Crystal; Space group; Case; Functional; Result; experiment
BaMgAu2Zn; C2; -; r²SCAN; "a 6.271 Å; cell parameter along the b axis 18.66 Å; c-axis lattice parameter 6.882 Å; D_calc 8.617 g/cc; average nearest-neighbor distance ⟨d_NN⟩ 2.833 Å; β (conventional cell) 116.9 deg"; -
CrAu5; Cmmm; -; PBEsol; "a 4.096 Å; cell parameter along the b axis 12.16 Å; c-axis lattice parameter 4.001 Å"; -
CaCu3Ir4O12; Im-3; Ni on the Cu site (Ni_Cu), 1 out of 6; r²SCAN; "a 7.436 Å; average bond length at the dopant site (4 nearest neighbors) 1.856 Å; atomic volume change ΔΩ/Ω_0 -0.382 %"; -
α-BeO; -; Ni on the Be site (Ni_Be), 1 out of 36; r²SCAN; "a 2.709 Å; c-axis lattice parameter 4.388 Å; average bond length at the dopant site (4 nearest neighbors) 1.877 Å; atomic volume change ΔΩ/Ω_0 1.775 %"; -
AgZn7Ga4; P-3m1; -; r²SCAN; "a 2.899 Å; c-axis lattice parameter 25.77 Å"; -
V13W3; Amm2; Nb on the W site (Nb_W) (next to 12 V and 2 W), 1 out of 6; r²SCAN; "a 6.062 Å; cell parameter along the b axis 8.452 Å; c-axis lattice parameter 8.638 Å; average bond length at the dopant site (14 nearest neighbors) 2.822 Å; atomic volume change ΔΩ/Ω_0 0.454 %"; -
TaNb2Mo3; Cmm2; Zr substituting for Ta, 1 in 4; r²SCAN; "a 3.213 Å; cell parameter along the b axis 4.656 Å; c-axis lattice parameter 13.51 Å; average bond length at the dopant site (8 nearest neighbors) 2.813 Å; atomic volume change ΔΩ/Ω_0 0.827 %"; -
chalcopyrite CdSiP2; -; -; r²SCAN; "a 5.694 Å; c-axis lattice parameter 10.48 Å"; a = 5.678, c = 10.423 Å (tetragonal)
Au; I4/mmm; -; r²SCAN; "a 2.907 Å; c-axis lattice parameter 4.152 Å"; -
Ta6W5Al; Immm; -; r²SCAN; "a 4.549 Å; cell parameter along the b axis 6.457 Å; c-axis lattice parameter 13.73 Å; D_calc 16.73 g/cc; average nearest-neighbor distance ⟨d_NN⟩ 2.774 Å; shortest interatomic distance d_min 2.761 Å"; -
1T-HfS2; P-3m1; Ir substituting for Hf, 1 in 9; r²SCAN+rVV10; "a 3.588 Å; c-axis lattice parameter 5.877 Å; average bond length at the dopant site (6 nearest neighbors) 2.433 Å; atomic volume change ΔΩ/Ω_0 -2.374 %"; -
MgPb3Sn2Te6; P-1; -; r²SCAN; "a 4.515 Å; cell parameter along the b axis 9.063 Å; c-axis lattice parameter 10.11 Å"; -
andalusite (Al2SiO5); -; Te on the Si site (Te_Si), 1 out of 4; HSE06; "a 7.789 Å; cell parameter along the b axis 7.950 Å; c-axis lattice parameter 5.679 Å; average bond length at the dopant site (4 nearest neighbors) 1.925 Å; atomic volume change ΔΩ/Ω_0 2.795 %"; -
PdPtCo2Ge2; P4mm; Ga on the Ge site (Ga_Ge) (next to 4 Co, 1 Pd and 4 Pt), 1 out of 8; r²SCAN; "a 3.610 Å; c-axis lattice parameter 6.290 Å; average bond length at the dopant site (9 nearest neighbors) 2.513 Å; atomic volume change ΔΩ/Ω_0 0.382 %"; -
Pt5S3Se5Te2; P3m1; Bi on the Se site (Bi_Se) (site 5 of 5), 5% Bi doping; r²SCAN+D3(BJ); "a 3.732 Å; c-axis lattice parameter 26.30 Å; average bond length at the dopant site (3 nearest neighbors) 2.736 Å; atomic volume change ΔΩ/Ω_0 0.088 %"; -
Ti2O3; Immm; Zr on the Ti site (Zr_Ti), 25% Zr doping; r²SCAN; "a 3.024 Å; cell parameter along the b axis 4.023 Å; c-axis lattice parameter 9.241 Å; average bond length at the dopant site (6 nearest neighbors) 2.128 Å; atomic volume change ΔΩ/Ω_0 7.058 %"; -